DFT results

| formula | space group | system | theory | substitution energy [eV] |
|---|---|---|---|---|
| CuZn | R-3m | Hf substituting for Zn, under +1.5% of biaxial strain in the (111) plane, 1 in 16 | GGA-PBEsol | 0.62 |